Calculations on HfNbSi4 in Amm2 with PET-MAD-S 1.6 (machine-learned potential) yield an E_form of -0.50 eV/atom.
Calculations on rock-salt PSn in Fm-3m with PBE yield a density of states within about 0.2 eV of the Fermi energy of 0.321 states/eV per atom and an average electron speed at the Fermi level of 13.85 10⁵ m/s.